Within r2SCAN+rVV10 with HSE06 band edges, a vertical W<sub>0.5</sub>Mo<sub>0.5</sub>Te<sub>2</sub>/PtSe<sub>2</sub> heterostructure of monolayers (remark: this method failed a lab check: barrier for holes) is found to have a VBM of PtSe2 relative to W0.5Mo0.5Te2 of -0.782 eV. Within r2SCAN+rVV10 with HSE06 band edges, a vertical WSi<sub>2</sub>N<sub>4</sub>/In2Se3-tet heterostructure of monolayers (remark: this method failed a lab check: barrier for holes) is found to have a VBM of In<sub>2</sub>Se<sub>3</sub>-tet relative to WSi<sub>2</sub>N<sub>4</sub> of 0.211 eV. Sb2Te3 on GeI2 was studied in r2SCAN+rVV10 with HSE06 band edges (remark: this method failed a lab check: barrier for holes), where its VBM of GeI<sub>2</sub> relative to Sb<sub>2</sub>Te<sub>3</sub> equals -1.104 eV. a vertical W<sub>0.5</sub>Mo<sub>0.5</sub>Te<sub>2</sub>/PtTeSe heterostructure of monolayers was studied in r2SCAN+rVV10 with HSE06 band edges (remark: this method failed a lab check: barrier for holes), where its VBM of PtTeSe relative to W0.5Mo0.5Te2 equals -0.479 eV.